DFT results

| compound | symmetry | system | expt. | method | remark | result |
|---|---|---|---|---|---|---|
| cesium calcium selenide Cs$_2$CaSe$_2$ | Ibam, orthorhombic | - | - | r2SCAN+rVV10 | - | density 3.75 g/cm³; energy above competing phases 59 meV/atom; cohesive energy 3.50 eV/atom |
| Cr-Ni-Ga compound Cr$_4$Ni$_{15}$Ga | I4/m, tetragonal | - | - | r2SCAN meta-GGA | - | bulk modulus 191 GPa |
| Ca(N3)2 | Fddd | - | density = 2.2 g/cm³ | HSE06 hybrid DFT | - | computed least direct gap 4.78 eV; density 2.19 g/cm³; energy above competing phases 136 meV/atom |
| FeGaAl | P4/nmm | elements: metals | - | r2SCAN meta-GGA | - | energy of the cheapest swap of two unlike atoms -0.06 eV |
| Sc$_2$SbSe | Pnma, orthorhombic | - | - | r2SCAN meta-GGA | - | shear modulus 47 GPa; Young's modulus 117 GPa |
| Pb3FeSn12Te16 | R3m | (11-20) surface | - | r2SCAN+rVV10 | - | surface energy 0.46 J/m² |
| A15 Nb3Sn | Pm-3n | - | density = 8.92 g/cm³ (Cr3Si type, from X-ray cell, X-ray density) | r2SCAN meta-GGA | - | density 8.84 g/cm³; energy above competing phases -69 meV/atom; cohesive energy 5.83 eV/atom; states at Fermi level 1.38 per eV per atom |
| titanium tantalum carbide Ti$_5$TaC$_3$ | C2/m, monoclinic | (021) surface | - | r2SCAN meta-GGA | - | surface energy 2.80 J/m² |
| titanium vanadium carbide Ti$_2$V$_2$C$_3$ | C2/m, monoclinic | (31$\bar{1}$) surface | - | PET-MAD, on structures that it relaxed and DFT didn't | on (31−1), with the saddle 1.41 eV below the gas | barrier to splitting gaseous CO by a learned potential, which relaxed the structures 0.00 eV |
| Zr6Cu16Al7 | Fm-3m | - | - | r2SCAN meta-GGA | - | magnetic moment 0.00 μB per atom |
| Mg-Zr-Ag compound MgZrAg | P4/nmm, tetragonal | - | - | r2SCAN meta-GGA | - | density 6.08 g/cm³; energy above competing phases 5 meV/atom; cohesive energy 3.56 eV/atom; states at Fermi level 0.32 per eV per atom |
| Sr-Pt-Ga compound Sr$_2$Pt$_7$Ga$_{12}$ | P$\bar{6}$, hexagonal | He interstitial (He$_{\mathrm{i}}$) | - | r2SCAN meta-GGA | - | binding energy of one added He atom -1.78 eV; volume that one added He atom takes up 4.9 Å³; change of the cell's net moment with one He atom added 0.00 μB |